First-principles data

Task: estimate the HSE result for rock salt LaN (3 GPa).
Answer: computed minimum direct band gap 0.643 eV

Q: What does MACE-MPA-0 (machine-learned potential) give for PdCoO₂ delafossite (+1% [0001] uniaxial strain)?
A: The E_strained − E_unstrained is 0.988 meV/atom and the uniaxial stress (tension positive) is 2.759 GPa.